Compound  Space group  System  Theory  Result
Ba2CuCrF8  Fmmm  (100) in-plane biaxial strain of +1.5%, no out-of-plane cell relaxation  PBE  maximum local spin moment 3.450 μ_B; strain energy 2.170 meV atom⁻¹; ⟨σ_∥⟩ (tension positive) 1.780 GPa
Si3GeSn2  Imm2  +1.6% uniaxial strain along [001]  SCAN  cell volume per atom 25.0 A^3/atom
LiScS2  P-6m2  -  mBJ  calculated direct gap E_g,dir 1.682 eV
berlinite aluminum phosphate  P3121  -  PBE  electron band mass 0.52 m0